We ran optB88-vdW//rev-vdW-DF2 on the reaction CH3CH* → CH2CH* + H* on Ru(10-11) (remark: the same calculation in rev-vdW-DF2 missed its lab check) and found that its activation barrier from the adsorbed reactant is 0.43 eV.